DFT results

We ran MACE-MPA-0 (machine-learned potential) on Pt₆FeCo₅ in Immm and found that its ΔEf is 0.01 eV atom⁻¹.
We ran HLE17 on B11 TiAg (+1.6% uniaxial strain along [110]) and found that its mean density of states in a window of roughly ±0.2 eV centred on EF is 0.762 states/eV per atom.